DFT results

According to r2SCAN+rVV10, antifluorite Mg2Ge [Fm-3m] (at 1 GPa) has an atomic volume of 20.9 A^3/atom.
According to PBEsol, Co2PtPdSi2 [P-4m2] (+1.5% uniaxial strain along [001]) has an atomic volume of 13.6 A^3/atom.
At the r2SCAN level, tantalum niobium molybdenum carbide (Ta2NbMoC2) [P3m1] shows an atomic volume of 13.6 A^3/atom.
According to LDA, CdHgAsI [R3m] (-2% biaxial strain in the (0001) plane) has an atomic volume of 30.8 A^3/atom.
According to PBE+D4, MgInAlO4 [R3m] (at 6 GPa) has an atomic volume of 10.9 A^3/atom.
At the PBEsol level, HfW2TiO8 [Pm] shows an atomic volume of 11.3 A^3/atom.
At the LAK level, TlBiSe2 [R-3m] (at 6 GPa) shows an atomic volume of 28.7 A^3/atom.
According to PET-OMat-S (machine-learned potential), nickel cobalt selenide (NiCo2Se4) [Fd-3m] (-3% biaxial strain in the (001) plane) has an atomic volume of 16.7 A^3/atom.
At the PBEsol level, ScGaAl2N4 [P3m1] (-0.75% biaxial strain in the (0001) plane) shows an atomic volume of 11.5 A^3/atom.
At the r2SCAN level, AgGaSeS [I2_12_12_1] (-3% biaxial strain in the (001) plane) shows an atomic volume of 22.6 A^3/atom.
According to PBE, ScIn4AlN6 [Cm] (+2% uniaxial strain along [100]) has an atomic volume of 14.9 A^3/atom.
According to PET-OMat-S (machine-learned potential), zinc tin oxide (Zn2Sn3O8) [C2/m] has an atomic volume of 13.0 A^3/atom.
According to PET-OMAD-S+D3(BJ) (machine-learned potential), ordered AlAs0.5Sb0.5 [P3m1] (+1% uniaxial strain along [1-100]) has an atomic volume of 25.2 A^3/atom.
At the PBE+D3(BJ) level, MoReS3Se [P3m1] shows an atomic volume of 17.5 A^3/atom.
According to PET-OMAD-S (machine-learned potential), Ga3PAs2 [Imm2] (-1.5% uniaxial strain along [001]) has an atomic volume of 21.7 A^3/atom.
At the PBE level, Ru4Ge3C [R3] (+1.5% uniaxial strain along [0001]) shows an atomic volume of 14.0 A^3/atom.